Computed values

[AM05] alpha-Ti (space group P63/mmc), at 2 GPa (remark: doubtful: it includes the strain energy of another functional's geometry): ΔH relative to P6/mmm = 17.94 meV per atom